Simulation summary

Within r2SCAN+rVV10, MgTlP (R-3m) is found to have a calculated Eg of 0.00 eV.
hexagonal Li3Sb (P6_3/mmc) was studied in GW (G0W0@r2SCAN), where its calculated Eg equals 1.48 eV. Experimentally, Li3Sb (P63/mmc) has a band gap of 1.0 eV (hexagonal, n-type photocathode).
Within HSE06, Gd2Ti2O7 (C2/m) is found to have a calculated Eg of 5.63 eV. Measurements on Gd2Ti2O7 (cubic pyrochlore, Fd-3m) find a band gap of 3.5 eV.
Hf4Ti3Nb (Pmm2) was studied in r²SCAN, where its calculated Eg equals 0.00 eV.
Within HSE06, PdSe6Cl2 (P2_1/c) is found to have a calculated Eg of 1.92 eV.
Within r²SCAN, CuZn8 (I4/mmm) is found to have a calculated Eg of 0.00 eV.
Within HSE06, Na2SnGeP2 (P3m1) is found to have a calculated Eg of 1.03 eV.
KRh2In9 (P6/mmm) was studied in r²SCAN, where its calculated Eg equals 0.00 eV.
C10H14N2O8P2Zn2 (P2_1/c) was studied in r2SCAN+rVV10, where its calculated Eg equals 3.03 eV.
CsPbMnCl6 (P1) was studied in HSE06, where its calculated Eg equals 1.89 eV.
Within r²SCAN, La2Ir3CuGa4 (P-4m2) is found to have a calculated Eg of 0.00 eV.
Within HSE06, AgAlSeS (I2_12_12_1) is found to have a calculated Eg of 2.67 eV.